First-principles data

Calculations on tetragonal V2HfN3 in I4/mmm (on the lattice of HfTi2N3) with GGA-PBE yield an average DOS within approximately ±0.2 eV of the Fermi level of 0.639 states/eV per atom. With vdW-DF-C09, we obtain for cubic InAgCu2 in F-43m a second-order elastic constant C44 of 58.63 GPa and an isotropic Poisson ratio (VRH) of 0.427.